First-principles data

When alpha-CoV$_2$O$_6$ is calculated with r²SCAN+U, the bulk modulus is 60 GPa.

When rutile SnO$_2$ is calculated with r²SCAN+rVV10, the formation energy is -1.95 eV/atom. As measured, it has a formation enthalpy of -590 kJ/mol.

When TmNiSn (Pnma) is calculated with r2SCAN, the density is 9.84 g/cm³, the energy above competing phases is -45 meV/atom and the states at Fermi level is 0.48 per eV per atom.

When ordered Na$_{0.8}$Li$_{0.2}$F (Immm) is calculated with r2SCAN, the net magnetic moment is 0.00 μB/atom.